At the PBEsol0 level, Zn4SbP3Br4 (space group Cm) shows a calculated band gap of 1.77 eV.

According to GGA-PBEsol, Hg7Al (space group Fm-3m) has a calculated band gap of 0.00 eV.

According to HSE06+D3(BJ), C20H16Cl4Cu4As4 (space group P-1) has a calculated band gap of 2.26 eV.

According to v2-sregTM, Ta2Zr4SiC4 (space group C2/m) (under 2 GPa) has a calculated band gap of 0.00 eV.